DFT results

In on Ni's site in amorphous Ni50Ta50, mean over sites
functional: RPBE on r²SCAN geometries
remark: the same calculation in r2SCAN missed its lab check; a learned potential made the glass; some hops end in hardly any well; only 1 site gave a value; sites were chosen for an easy hop of the host's atom
activation energy of the vacancy hop relative to Ni's own (barrier difference less binding): 0.51 eV

Ta atom occupying an Ni site in amorphous Ni50Ta50, mean over sites
functional: RPBE on r²SCAN geometries
remark: the same calculation in r2SCAN missed its lab check; a learned potential made the glass; some hops end in hardly any well; only 1 site gave a value; sites were chosen for an easy hop of the host's atom
activation energy of the vacancy hop relative to Ni's own (barrier difference less binding): 0.71 eV